Computed values

| Crystal | Symmetry | Case | Method | Remark | Result |
|---|---|---|---|---|---|
| cubic (B1) GaN with 4.17% cation-site Zn and 4.17% anion-site O substitution | - | stress-free, one quasi-random Ga46Zn2N46O2 cell | r²SCAN+rVV10 | - | V per cation 18.71 Å^3 |
| GeH(OH)₂-SiH₃ + H₂O₂ reaction in water (Ge–Si bond oxidation, cluster model of SiGe) | - | 3 further explicit waters, etchant at 1 mol/L, multistep oxidation | PBE0-D3(BJ)/SMD//B3LYP-D4 | this method missed its lab check; ωB97M-V's barriers for Ge and SiGe are far above those from measured etch rates | ΔG‡(25 °C, largest rise from reactants or any earlier minimum) 85.0 kJ mol⁻¹; common logarithm of the transition-state theory (TST) rate per bond per second in 1 molar etchant at 25 °C -2.1 |
| gaseous NbO(OH)3⁺ | - | doublet, cation of: trihydroxooxoniobium | ωB97X-D3(BJ) | - | ZPE correction 1.107 eV; min. harmonic vib. freq. 147 cm⁻¹; highest harmonic frequency 3889 cm⁻¹ |
| platinum solute at the Σ3[11̄0](112) symmetrical tilt grain boundary in body-centered cubic molybdenum | - | one solute atom per 0.73 nm² | r²SCAN | not checked against measurements | surface binding energy of the solute relative to a substitutional site in bulk Mo, negative for binding, at the most stable site on either fracture surface -1.32 eV |
| adlayer of atomic Ti on Si/Ti-terminated C54-TiSi2(131) (axes a < b < c) | - | 1.11 nm² cell | RPBE//rev-vdW-DF2 | not checked against measurements; the program warned about an electronic state | mean energy of formation per adsorbate from Ti(s) at 16.3 per nm² 0.11 eV |
| YAl3N4 | Cm | Cr on Al's site, an ordered alloy, on the 2a site with 4 N neighbours at a mean 1.95 Å, in the growth that favours it most, with chemical potentials relative to the elements of 0 eV for Cr and -1.51 eV for Al | r²SCAN with HSE06 band edges | the host itself is unstable; the chemical potentials are unsure; not checked against measurements | energy of formation for net charge +2 with the electron chemical potential at the VBM -1.94 eV; energy of formation for net charge +1 with the electron chemical potential at the VBM -1.20 eV; energy of formation for net charge 0 with the electron chemical potential at the VBM 0.90 eV; energy of formation for net charge -1 with the electron chemical potential at the VBM 3.94 eV; energy of formation for net charge -2 with the electron chemical potential at the VBM 7.86 eV; formation energy for E_F in the middle of the band gap 0.65 eV |
| a-SiO₂ on a-InGaZnO₄ | - | O atom (bonded to 1 Si at 1.58 Å and 1 In at 1.98 Å with an angle of 153°; 2.7 Å from the defect's centre; 1.2 Å into the amorphous SiO2 from the interface) at an O vacancy (charge 0; 1.3 Å into the amorphous InGaZnO4 from the interface) in a stack | HSE06 ΔSCF | atoms' shifts narrowly missed their lab check; one small model of the interface; includes a wider rearrangement of the stack; includes this model's interface dipole | O 1s CLS vs. mean BE inside defect-free a-InGaZnO₄ 0.04 eV |
| gaseous MoF5(NCO) | - | name: pentafluoro(isocyanato)molybdenum | PBE0-D3(BJ)//ωB97X-D3(BJ) | not checked against measurements | ionisation energy (vertical) 12.27 eV; adiabatic ionization energy 11.21 eV; vertical first electron affinity 3.66 eV |
| peroxo defect of charge +2 arising from hole self-trapping in noncrystalline Ga-Zn oxide (Ga:Zn molar ratio 1:1) | - | on atoms within a few Å of an O site at the top of the valence band, originally bonded to Zn at 1.91 Å, Zn at 1.99 Å, Zn at 2.02 Å, Zn at 2.05 Å | HSE06 (relaxed in HSE06) | a learned potential made the glass; not checked against measurements, and a related check on crystals missed; one site in one model | effective correlation energy U_eff -0.46 eV |
| gaseous AlMe(dmae) | - | name: (2-dimethylaminoethoxo)(methyl)aluminium | ωB97M-V without VV10//ωB97X-D3(BJ) | - | μ 5.31 D |
| anatase TiO₂ co-doped with 1 Sb on Ti and 1 N on O sites per 8 formula units | - | lowest arrangement found, stress-free, space group Cm | r²SCAN+rVV10 | not checked against measurements | effective coordination number (ECoN) of Sb 6; largest antimony shift from the ideal position 0.02 Å; largest oxygen shift from the ideal position 0.08 Å; largest nitrogen shift from the ideal position 0.06 Å |
| Si₃N₄(0001) (β phase, NH₂: 6.0 nm⁻², NH: 6.0 nm⁻²) | - | surface N atom (bonded to 3 Si; 1.2 Å below the surface's top heavy atom; one of 3 alike) | r²SCAN+rVV10 | - | N–Si bond length 1.73 Å |
| CH₄ adsorbate on non-crystalline Al₂O₃ with an areal density of 7.2 OH groups per nm² | - | coverage 0.90 per nm², intact | ωB97M-V//r²SCAN+rVV10 | not checked against measurements; one small patch, and a learned potential made the glass; the surface is metastable, as it has a lower form | adsorption energy E_ads (negative = exothermic) -0.23 eV |
| titanium carbide | Fm3̄m | vacancy-mediated copper diffusion, on Ti's site, paired with a vacancy of Ti, rich limits set by the pure elements or spontaneous vacancies, ignoring other compounds | PBEsol on r²SCAN geometries | the same calculation in r2SCAN missed its lab check; a lower path may be missing; diffusion in real samples may be far faster | Q with thermal equilibrium vacancies (Ti-rich limit) 6.60 eV; Q with thermal equilibrium vacancies (C-rich limit) 5.93 eV |
| low-cristobalite SiO₂(101) with 4.9 single silanol groups per square nanometre | - | reaction Sn-O-H* + Hf(NMe2)4 → Sn-O-Hf(NMe2)3* + HNMe2 (next cycle's ligand exchange; following O-H* + SnCl4 → O-SnCl3* + HCl and then O-SnCl3* + H2O → O-SnCl2(OH)* + HCl and then O-SnCl2(OH)* + H2O → O-SnCl(OH)2* + HCl and then O-SnCl(OH)2* + H2O → O-Sn(OH)3* + HCl; the grafted Sn is bonded to one O and one OH of the surface), 1.63 nm² cell | r²SCAN+rVV10 | other bonds change too | product-state bond length of the newly formed Hf–O bond 1.95 Å |
| CCCC* + C2* formation from open-chain C6* on the Rh(211) slab | - | chain-C6: a chain of bare carbon atoms | RPBE//rev-vdW-DF2 | - | E_a from the adsorbed reactant 0.99 eV |
| aluminum nitride | - | substitutional carbon impurity at the nitrogen site, in its lowest form at each charge | HSE06 | not checked against measurements | relaxation volume in charge state +1 with the Fermi level at the valence band maximum 4.7 Å^3; Ω_rel for q = +1 with E_F at the conduction-band minimum 11.7 Å^3; dΔE_f/dε for (001) in-plane biaxial strain (positive in tension), q = +1, ε_F = 0 at the VBM -30 meV/%; dE_f/dε for uniaxial stress ∥ [100] (ε > 0 in tension, q = +1, E_F = E_VBM, min. over orientations) -32 meV/%; max. dE_f/dε over orientations (uniaxial stress ∥ [100], tensile ε > 0, q = +1, E_F = E_VBM) 31 meV/% |
| two-atom system of uncharged Zn and Ru in free space | - | lowest electronic state found, relative to the separate atoms | scalar-relativistic r²SCAN | not checked against measurements | V(r = 0.7 Å) 589.7 eV; V(r = 0.8 Å) 346.9 eV; V(r = 0.9 Å) 213.3 eV; V(r = 1 Å) 133.7 eV; V(r = 1.1 Å) 84.35 eV; V(r = 1.2 Å) 53.50 eV |
| Al–acac bond scission (Al(acac)Cl₂* → AlCl₂* + acac*) over Al/Sc-terminated Al₃Sc(111) | - | acac: acetylacetonate | harmonic transition-state theory on r²SCAN+rVV10//rev-vdW-DF2 | the same calculation in rev-vdW-DF2 missed its lab check on barriers | 200 °C forward rate constant, log10(k/s⁻¹) 5.7; 300 °C forward rate constant, log10(k/s⁻¹) 7.2; 400 °C forward rate constant, log10(k/s⁻¹) 8.2; log10 k_b (s⁻¹ per site, unit coverages) at 300 °C 9.4; common logarithm of the reaction probability per molecule striking the surface from the gas at 300 °C 0.0 |
| Ca adatom on free-standing 1L 1H-MoS₂ with one top-face S atom exchanged for O | - | - | RPBE on r²SCAN+rVV10 geometries | the same calculation in r2SCAN+rVV10 missed its lab check; may not be converged | E_sheet + E_free atom − E_sheet+atom at the most stable site 1.34 eV; saddle-point energy for passing through, measured from the free-atom limit 5.01 eV; relative energy of the deepest site (zero: adatom on pristine sheet) -0.59 eV; energy difference between the penetration transition state and an adatom on the pristine sheet, positive if the transition state is higher 5.76 eV |
| amorphous WO3 with 4.1 OH per nm² (a model of tungsten's native oxide) | - | tricarbonyl(2,3-dimethylbutadiene)ruthenium adsorbed, 1.46 nm² cell | HSE06-D3(BJ)//r²SCAN+rVV10 | not checked against measurements; one patch of a glass that a learned potential made | non-dissociative adsorption energy (negative if bound) -0.70 eV |
| gaseous C5F7 (SMILES FC1=[C]C(F)(F)C(F)(F)C1(F)F) | - | - | ωB97M-V//ωB97X-D3(BJ) | not checked against measurements | adiabatic ionization energy (AIE) including structural rearrangement of the cation 7.87 eV |
| Br-terminated Si(001)-(2×1) except at the reaction site | - | reaction SiH2Cl2(g) → SiHCl2* + H* (dissociative adsorption) at the two atoms of one dimer (bare Si and bare Si), 2.36 nm² cell | transition-state theory on HSE06-D3(BJ)//r²SCAN+rVV10 | r2SCAN+rVV10 missed its lab check on barriers | log10 of the reaction rate per free site in s⁻¹ from the gas at 1 Torr and 400 °C 3.8; log10 of the reaction rate per free site in s⁻¹ from the gas at 1 Torr and 600 °C 3.2; log10 of the reaction rate per free site in s⁻¹ from the gas at 1 Torr and 800 °C 2.9; log10 of the reaction rate per free site in s⁻¹ from the gas at 1 Torr and 1000 °C 2.7; log k (base 10, s⁻¹) referenced to the adsorbed state, T = 400 °C 9.4; log k (base 10, s⁻¹) referenced to the adsorbed state, T = 600 °C 10.0 |
| In-Ga-Zn oxide (amorphous, 3:2:1 metal atomic ratio) | - | Ga atom (bonded to 4 O; 3.66 Å from the defect) at an O vacancy (charge +2; the missing O was bonded to 2 In and 1 Ga; nearest metals In at 2.2 Å, Ga at 2.3 Å, In at 2.6 Å, In at 3.0 Å and Ga at 3.4 Å) | r²SCAN | such values missed their lab check; a learned potential made the glass | C_Q(⁷¹Ga) 12.3 MHz; electric field gradient asymmetry parameter 0.83 |